{"compound": "bare α-Al2O3(0001)", "system": "etch step Br2(g) → Br (on 1 Al) + Br (on 1 O), with the surface's O-Al formed (Br2 breaking its Br-Br bond), 1.37 nm² cell", "method": "r²SCAN+rVV10", "zero-point vibrational energy (ZPVE) correction to the barrier height from the adsorbed state [eV]": 0.00, "transition-state ZPVE relative to that of the separated reactants [eV]": 0.01, "vibrational zero-point correction to ΔE_ads of the unreacted molecule [eV]": 0.01, "ZPE(product) − ZPE(separated reactants) [eV]": 0.02}
{"compound": "hydroxylated (111) surface of bixbyite-type In₂O₃, bearing 3.4 bridging OH groups per square nanometre", "system": "reaction O-GaEt2* + H2O → O-GaEt(OH)* + C2H6 (co-reactant's ligand exchange; following O-H* + GaEt3 → O-GaEt2* + C2H6; the grafted Ga is bonded to one O and one OH of the surface), 1.78 nm² slab cell", "method": "r²SCAN+rVV10", "ZPE(TS) − ZPE(adsorbed state) [eV]": -0.15, "change in the transition-state energy on including ZPE, versus separated reactants [eV]": -0.02, "zero-point vibrational contribution to ΔE_ads in the pre-reaction state [eV]": 0.13, "zero-point correction to ΔE_rxn, from the separated reactants to the separated products [eV]": 0.07}
{"compound": "(101) surface of α-cristobalite SiO₂ with 4.9 Q³ silanols per nm²", "system": "reaction Sn-O-H* + SiCl4 → Sn-O-SiCl3* + HCl (next cycle's ligand exchange; following O-H* + SnCl4 → O-SnCl3* + HCl and then O-SnCl3* + H2O → O-SnCl2(OH)* + HCl and then O-SnCl2(OH)* + H2O → O-SnCl(OH)2* + HCl and then O-SnCl(OH)2* + H2O → O-Sn(OH)3* + HCl; the grafted Sn is bonded to one O and one OH of the surface), periodic cell with a 1.63 nm² cross section", "method": "r²SCAN+rVV10", "remark": "the starting surface has a lower form", "ZPE contribution to Ea (from the adsorbed state) [eV]": 0.00, "vibrational zero-point contribution to the saddle-point energy relative to the reactants at infinite separation [eV]": 0.02, "ΔZPE_ads (pre-reaction state) [eV]": 0.01, "zero-point vibrational energy (ZPVE) correction to the energy of reaction, from separated reactants to separated products [eV]": -0.09}
{"compound": "otherwise clean InN(10-10)", "system": "reaction In(CH3)3(g) + NH2* → NH(In(CH3)2)* + CH4(g) (exchange with a surface group; the two bonds swap partners) at a surface In atom, a neighbouring N bears H, 1.61 nm² cell", "method": "r²SCAN+rVV10", "remark": "other bonds change too; the surface rearranged as it relaxed", "zero-point-energy correction to the energy barrier from the initial state of the path [eV]": -0.16, "change in the transition-state energy on including ZPE, versus separated reactants [eV]": -0.11, "zero-point correction to ΔE_rxn, from the separated reactants to the separated products [eV]": -0.02}
{"compound": "otherwise clean GaN(10-10)", "system": "reaction GaCl2* + H* → GaCl* + HCl(g) (elimination from an adsorbed fragment; the group's Cl leaves with the other site's H) at two bonded surface atoms (Ga-H and N-GaCl2), 1.32 nm² cell", "method": "r²SCAN+rVV10", "remark": "the saddle covers only part of the step; the surface rearranged as it relaxed", "zero-point energy difference between transition state and initial state [eV]": -0.04}
{"compound": "adsorbate-free Co(0001)", "system": "reaction WF6 → WF5* + F* (dissociative adsorption), 0.84 nm² slab cell", "method": "r²SCAN+rVV10", "remark": "the saddle covers only a later part of the step", "zero-point-energy correction to the energy barrier from the initial state of the path [eV]": -0.02, "change in the transition-state energy on including ZPE, versus separated reactants [eV]": -0.02}
{"compound": "(110)-oriented rutile SnO₂ with a bare surface", "system": "ligand transfer O* + COCl2 → O-COCl* + Cl*, which hands Cl to a top Sn atom (originally bonded to 5 O), lateral cell area of 1.29 nm²", "method": "r²SCAN+rVV10", "remark": "sensitive to the slab's thickness", "zero-point energy (ZPE) contribution to the barrier height, relative to the path's starting point [eV]": -0.02, "difference in zero-point vibrational energy between the transition state and the separated reactants [eV]": 0.02, "change in zero-point energy on adsorption, before reaction [eV]": 0.05, "ZPE(product) − ZPE(separated reactants) [eV]": 0.07}
{"compound": "H-Ge(111) surface with each top Ge atom singly terminated", "system": "etch step (*Ge)GeCl3 → *GeCl + GeCl2(g) (GeCl2 leaving; once the site has reacted with 2 HCl), periodic slab with a lateral area of 1.25 nm²", "method": "r²SCAN+rVV10", "zero-point energy change from initial to transition state [eV]": -0.03}
{"compound": "β-Si₃N₄(0001) with surface group densities of 6.0 nm⁻² for NH₂ and 6.0 nm⁻² for NH", "system": "etch step (*N)2(*NH)Si(OCH3) + HF(g) → (*N)2(*NH)SiF + CH3OH(g) (HF replacing OCH3), periodic slab with a lateral area of 1.50 nm²", "method": "r²SCAN+rVV10", "zero-point vibrational energy (ZPVE) correction to the barrier height from the adsorbed state [eV]": 0.02, "vibrational zero-point correction to ΔE_ads of the unreacted molecule [eV]": 0.03}
{"compound": "otherwise H-passivated 4H-SiC(000-1)", "system": "reaction C3H8(g) → CH(CH3)2* + H* (dissociative adsorption) at two neighbouring top atoms (bare C and bare C), 0.98 nm² slab cell", "method": "r²SCAN+rVV10", "remark": "the saddle covers only part of the step", "ZPE(TS) − ZPE(adsorbed state) [eV]": -0.17, "change in the transition-state energy on including ZPE, versus separated reactants [eV]": -0.15}
{"compound": "H-Si(110) surface with each top Si atom singly terminated", "system": "etch step (*Si)SiF3 → *SiF + SiF2(g) (SiF2 leaving; once the site has reacted with 2 HF), periodic slab with a lateral area of 1.25 nm²", "method": "r²SCAN+rVV10", "zero-point energy change from initial to transition state [eV]": -0.06}
{"compound": "hydroxylated anatase TiO₂(001) surface with a terminal OH density of 4.7 nm⁻²", "system": "reaction OH* + phenol → OPh* + H2O (surface group's replacement), 1.28 nm² slab cell", "method": "r²SCAN+rVV10", "ZPE(TS) − ZPE(adsorbed state) [eV]": -0.09, "change in the transition-state energy on including ZPE, versus separated reactants [eV]": -0.04, "zero-point vibrational contribution to ΔE_ads in the pre-reaction state [eV]": 0.05, "zero-point correction to ΔE_rxn, from the separated reactants to the separated products [eV]": -0.06}
{"compound": "pristine α-MoO₃(010)", "system": "ligand transfer O* + CH3COCl → O-CO(CH3)* + Cl*, which hands Cl to a top Mo atom (originally bonded to 6 O), lateral cell area of 1.29 nm²", "method": "r²SCAN+rVV10", "remark": "the slab may be too thin", "ΔE_ZPE for the barrier measured from the adsorbed state [eV]": -0.02, "difference in zero-point vibrational energy between the transition state and the separated reactants [eV]": 0.01, "change in zero-point energy on adsorption, before reaction [eV]": 0.03, "ZPE(product) − ZPE(separated reactants) [eV]": 0.06}
{"compound": "hydroxylated monoclinic HfO2(-111), with 2.3 terminal OH and 2.3 bridging OH per nm²", "system": "reaction O-H* + Sb(OEt)3 → O-Sb(OEt)2* + EtOH (first ligand exchange), 1.31 nm² cell", "method": "r²SCAN+rVV10", "remark": "crowded by its periodic images; other bonds change too; the saddle may be that of another motion", "ZPE(TS) − ZPE(adsorbed state) [eV]": -0.02, "change in the transition-state energy on including ZPE, versus separated reactants [eV]": 0.01}
{"compound": "otherwise uncovered (110) surface of GaSb", "system": "reaction C2H5* + H* → C2H6(g) (recombinative desorption) at two top atoms that face each other across a trough (Ga-C2H5 and Sb-H), 1.58 nm² slab cell", "method": "r²SCAN+rVV10", "zero-point energy difference between transition state and initial state [eV]": -0.06, "zero-point correction to ΔE_rxn, to the separated products [eV]": 0.10}
{"compound": "TiN(111), with a full layer of NH in the places of the next N", "system": "reaction N-H* + SiH2(NEt2)2 → N-SiH2(NEt2)* + HNEt2 (first ligand exchange), 0.93 nm² slab cell", "method": "r²SCAN+rVV10", "remark": "crowded by its periodic images", "ZPE(TS) − ZPE(adsorbed state) [eV]": -0.05, "change in the transition-state energy on including ZPE, versus separated reactants [eV]": -0.04}
{"compound": "otherwise clean GaN(10-10)", "system": "reaction CH3* + H* → CH4(g) (recombinative desorption) at two bonded surface atoms (B-CH3 and N-H), 1.32 nm² cell", "method": "r²SCAN+rVV10", "zero-point energy difference between transition state and initial state [eV]": -0.16, "zero-point correction to ΔE_rxn, to the separated products [eV]": -0.11}
{"compound": "clean AlAs(001)-c(4×4)β", "system": "reaction Si2H6(g) → SiH3* + SiH3* (dissociative adsorption) at the two atoms of one dimer (bare As and bare As), the dimer is the middle one of its block, 1.28 nm² cell", "method": "r²SCAN+rVV10", "ZPE contribution to Ea (from the adsorbed state) [eV]": -0.02, "vibrational zero-point contribution to the saddle-point energy relative to the reactants at infinite separation [eV]": 0.00, "ΔZPE_ads (pre-reaction state) [eV]": 0.02}
{"compound": "hydroxylated monoclinic-phase ZrO₂(-111) slab with 2.3 on-top OH, 2.3 bridging OH and 2.3 H₂O per nm²", "system": "reaction O-H* + InMe3 → O-InMe2* + CH4 (first ligand exchange), 1.33 nm² slab cell", "method": "r²SCAN+rVV10", "remark": "other bonds change too", "ZPE(TS) − ZPE(adsorbed state) [eV]": -0.12, "zero-point vibrational contribution to ΔE_ads in the pre-reaction state [eV]": 0.06}
{"compound": "H-terminated Si₀.₅Ge₀.₅(100)-(2×1) with one H per dimer atom", "system": "etch step (*Ge)(*Si)Ge(OH)2 + H2O(g) → (*Ge)Ge(OH)3 + *SiH (H2O breaking the Ge-Si back bond; once the site has reacted with 1 H2O), Ge centre, initial d(Ge–O) = 1.79, 1.80 Å, d(Ge–Si) = 2.40 Å, d(Ge–Ge) = 2.44 Å, breaking the bond initially 2.40 Å long, 1.22 nm² cell", "method": "r²SCAN+rVV10", "remark": "one random arrangement of the alloy", "zero-point vibrational energy (ZPVE) correction to the barrier height from the adsorbed state [eV]": -0.05, "transition-state ZPVE relative to that of the separated reactants [eV]": 0.06, "vibrational zero-point correction to ΔE_ads of the unreacted molecule [eV]": 0.11, "ZPE(product) − ZPE(separated reactants) [eV]": 0.00}